When HCOOH adsorbed on Ir(111) precovered with 2.9 CH2CHCH2 per nm² (1.03 nm² cell) is calculated with optB88-vdW//rev-vdW-DF2 (remark: the same calculation in rev-vdW-DF2 missed its lab check on clean surfaces), the E$_{ads}$ (negative if bound) is -0.68 eV and the shift in adsorption energy vs. the clean surface (positive if weaker) is 0.07 eV.